{"compound": "F on O's site in amorphous In-Zn oxide (In:Zn = 1:3)", "system": "at an O site originally bonded to Zn at 1.92 Å, Zn at 2.15 Å, In at 2.17 Å, In at 2.43 Å, Fermi level at the conduction band minimum, against ½F2 and ½O2", "method": "DD-PBE0", "remark": "a learned potential made the glass; not checked against measurements; one site in one model", "formation energy (charge +1) [eV]": -0.97}
{"compound": "elemental magnesium (Mg)", "space_group": "I4/mmm, #139", "method": "RPBE", "remark": "the lattice has imaginary phonons at 295 K in one or more functionals", "lattice constant a [Å]": 3.6777, "lattice constant c [Å]": 3.5011}
{"compound": "aminated (001) facet of monoclinic HfO2 with bridge sites occupied by NH2 at 3.8 groups/nm² and OH at 3.8 groups/nm²", "system": "reaction O-H* + SiMe3(NMe2) → O-SiMe3* + HNMe2 (SiMe3(NMe2) = (dimethylamino)trimethylsilane), 1.06 nm² cell, gas at 10 Pa", "method": "transition-state theory on ωB97M-V//r2SCAN+rVV10", "remark": "r2SCAN+rVV10 missed its lab check on sticking probabilities; a lower path may exist; the slab has a lower form; with estimated vibrations", "log10 of the rate constant of the reaction from the adsorbed state in s⁻¹ (250 °C)": -11.2}
{"compound": "layered hexagonal Al0.75Sc0.25N co-doped with 4.17 cat% Ca and 4.17 cat% Zr, held flat", "system": "stress-free, one quasi-random Al32Sc12Zr2Ca2N48 cell", "method": "HSE06 on r2SCAN+rVV10 geometries", "remark": "not checked against measurements", "highest filled level relative to the wurtzite phase's (aligned at the anions) [eV]": 0.98, "lowest empty level relative to the wurtzite phase's (aligned at the anions) [eV]": -0.33}
{"compound": "a-Al2O3 functionalized with OH at 7.2 groups/nm²", "system": "F atom (bonded to Xe, and to Al of the surface) of intact adsorbed XeF2, coverage 0.90 per nm²", "method": "r2SCAN on r2SCAN+rVV10 geometries", "remark": "one small patch, and a learned potential made the glass; the surface is metastable, as it has a lower form; at best metastable, as a reacted form is lower; less sure, as electrons probably drifted into a level that the hole pulls down", "Bader charge of F (with the core hole, counting its charge) [e]": -0.03, "adsorbate's gain of Bader electrons with the core hole (which overstates the charge transfer)": 0.33}
{"compound": "amorphous oxide with a metal composition of In:Ga:Zn = 2:1:2", "system": "Zn atom (bonded to 4 O; 3.73 Å from the defect) at an O vacancy holding two H (charge +2; as one H on metal and a hydroxyl; the missing O was bonded to 3 In and 1 Ga; nearest metals Ga at 1.8 Å, In at 2.3 Å, In at 2.5 Å, In at 2.5 Å and Ga at 3.6 Å)", "method": "LAK on r2SCAN geometries", "remark": "such values missed their lab check; a learned potential made the glass", "quadrupole coupling C_Q of ⁶⁷Zn [MHz]": 18.5}
{"compound": "H-passivated Si(110) with a single H bonded to every outermost Si atom", "system": "SiCl4 adsorbed, 1.25 nm² cell", "method": "r2SCAN+rVV10", "remark": "not checked against measurements", "molecular adsorption energy (negative if bound) [eV]": -0.30}
{"compound": "O-site N in amorphous In-Zn mixed oxide ([In]:[Zn] = 1:1)", "system": "at an O site originally bonded to Zn at 1.95 Å, In at 2.05 Å, In at 2.11 Å", "method": "DFT (r2SCAN)", "remark": "a learned potential made the glass; not checked against measurements, and a related check on crystals missed; a single hole may be bound too weakly; one site in one model", "effective correlation energy U [eV]": -0.33}
{"compound": "gaseous RhOI", "system": "name: iodooxorhodium", "method": "binary-encounter-Bethe (BEB) theory on Hartree-Fock orbitals with an ωB97M-V threshold", "remark": "not checked against measurements; its ionization threshold is unsure; Hartree-Fock's electronic state may differ from DFT's", "electron-impact ionization rate coefficient (Maxwellian electrons, kT = 2 eV) [m³/s]": 5.5e-16, "electron-impact ionization rate coefficient (Maxwellian electrons, kT = 3 eV) [m³/s]": 3.8e-15, "electron-impact ionization rate coefficient (Maxwellian electrons, kT = 5 eV) [m³/s]": 2.1e-14, "electron-impact ionization rate coefficient (Maxwellian electrons, kT = 10 eV) [m³/s]": 9.1e-14}
{"compound": "prereaction complex for the ligand exchange WOF4(g) + AlCl3(g) → WOClF3(g) + AlCl2F(g)", "system": "singlet", "method": "ωB97X-D3(BJ)", "Al-F distance (bond that the reaction forms) [Å]": 3.66, "Al-F Mayer bond order (bond that the reaction forms)": 0.00}
{"compound": "Ti(NH)I4* → Ti(HI)NI3* on N/Ti-terminated TiN(100)", "method": "RPBE//rev-vdW-DF2", "remark": "a much lower path may exist; only an estimate, as no saddle converged", "activation barrier from the adsorbed reactant [eV]": 4.27}
{"compound": "Tl-doped Si (Fd-3m, 3.12 at.% substitutional Tl, 1.5×10²¹ cm⁻³)", "system": "periodic array of neutral dopants, at the undoped r2SCAN lattice, no spin-orbit coupling", "method": "TASK on r2SCAN geometries", "remark": "not checked against measurements", "dopant scattering potential for holes (rms matrix element times cell volume, between states 0.82 Å⁻¹ apart and 0.32 eV from the band edge) [eV Å³]": 180}
{"compound": "dicobalt hexacarbonyl tert-butylacetylene adsorbed on bare bixbyite Y2O3(111)", "system": "coverage 0.52 per nm², intact", "method": "ωB97M-V//r2SCAN+rVV10", "remark": "not checked against measurements", "adsorption energy (negative if bound) [eV]": -2.71}
{"compound": "surface reaction cyclo[CH(O)CHCH2CH2CHCH](ads) → cyclo[CH(O)CHCH2CHCHCH](ads) + H(ads) on Ir(111)", "method": "RPBE//rev-vdW-DF2", "activation barrier from the adsorbed reactant [eV]": 0.36}
{"compound": "4-layer stack of BN in Ab Ca Ab Ba stacking", "system": "sites lettered from the bottom, anions in capitals", "method": "r2SCAN+rVV10", "lattice constant (fixed at the lone layer's) [Å]": 2.498}
{"compound": "4H-SiC", "space_group": "P63mc", "system": "P on C's site next to a vacancy of Si, on the hexagonal site of C and the quasi-cubic site of Si, net spin 1 μB at charge -2 and 0 μB at charge -3, in a metastable form at charge -3", "method": "HISS", "remark": "the same atoms are lower as another defect; such barriers missed their lab check, and real ones can be far lower", "classical capture barrier from the configuration-coordinate curves (electron capture at charge -2) [eV]": 0.02, "Marcus capture barrier (electron capture at charge -2) [eV]": 0.02}
{"compound": "rutile magnesium difluoride", "system": "substitutional H on the F site (HF), in the growth that favours it most, with chemical potentials relative to the elements of -0.71 eV for H and -5.76 eV for F", "method": "r2SCAN with HSE06 band edges", "remark": "not checked against measurements", "formation energy with Fermi level at valence band top (charge +2) [eV]": -7.56, "formation energy with Fermi level at valence band top (charge 0) [eV]": 0.40, "formation energy with Fermi level in mid gap [eV]": 0.40}
{"compound": "structurally rearranged NH2- and NH-functionalized amorphous Si3N4 with chlorine in place of 3.4 NH2 groups per square nanometer", "system": "reaction NH2(surface) + HCl(g) → Cl(surface) + NH3(g), 1.16 nm² cell", "method": "RPBE//r2SCAN+rVV10", "remark": "not checked against measurements; a rebuilt layer, which a real surface needn't reach; its edge-sharing tetrahedra may be unusually reactive; one patch of a glass that a learned potential made", "mean reaction energy (from zero up to this coverage) [eV]": -0.45, "mean reaction energy (from 2.6 per nm² up to this coverage) [eV]": -0.47}
{"compound": "single copper adatom on copper (100) with palladium on a quarter of the top-layer lattice sites", "method": "r2SCAN+rVV10", "remark": "not checked against measurements; the added element's arrangement is assumed", "hopping diffusion barrier in the easiest direction [eV]": 0.630, "barrier for exchange with a surface atom [eV]": 0.908}
{"compound": "reaction Ru(dmbd)* + O* → Ru(CH3C(CH)C(CH2)CH3)* + OH* on Ru(0001)", "system": "dmbd: 2,3-dimethylbutadiene", "method": "rev-vdW-DF2", "remark": "this method puts whole depositions too far uphill", "reaction energy (each species adsorbed separately) [eV]": 0.51}
{"compound": "isolated system of one neutral helium atom and one neutral hafnium atom", "system": "lowest electronic state found, spin-unrestricted", "method": "scalar-relativistic LDA", "remark": "unlike r2SCAN's", "net number of unpaired spins (0.15 Å apart)": 4, "net number of unpaired spins (0.2 Å apart)": 4, "net number of unpaired spins (0.4 Å apart)": 2}
{"compound": "the reaction Al(dmap)(CH3)2* → Al(dmap)(CH3)* + CH3* on Al/Ni-terminated NiAl(110)", "system": "dmap: 1-dimethylamino-2-propoxide", "method": "rev-vdW-DF2", "remark": "this method puts whole depositions too far uphill", "reaction energy (each species adsorbed separately) [eV]": -0.12}
{"compound": "the aqueous cleavage of the Hf-O bond of Hf(OH)3-OHf(OH)3 (a cluster model of HfO2) by H2PO4⁻", "system": "3 further explicit waters, etchant at 1 mol/L, a path on which the metal first binds the new group", "method": "ωB97M-V/C-PCM//B3LYP-D4", "remark": "this method missed its lab check; the metal has fewer neighbors than in many solids, so may react far more easily than its film; the metal may hold too few waters; ωB97M-V's barriers on metals are below measured ones; forms with a further bridge, which can be much lower, were left out", "Gibbs energy barrier at 25 °C (largest rise from the reactants or any minimum reached first) [kJ/mol]": 100.7, "log10 of the Eyring rate per bond in s⁻¹ (25 °C, 1 mol/L of etchant)": -4.8}
{"compound": "zincite (zinc monoxide)", "system": "N interstitial (N_i), charge +2, spin 1/2, about Cs symmetry, nucleus: Zn with 3 O at 1.92 to 1.93 Å, 2.92 Å from the atom with the most spin, mean of 2 alike", "method": "r2SCAN on HSE06 geometries", "remark": "this charge is never the stable one; the isotropic part lacks core polarization", "isotropic ⁶⁷Zn hyperfine coupling a [MHz]": 5.64, "axial ⁶⁷Zn hyperfine coupling b (A∥ = a + 2b) [MHz]": 0.64}